Simulation summary

[SevenNet-0 (machine-learned potential)] monoclinic InGaAlSb₃ (Cm): bulk elastic modulus = 41 GPa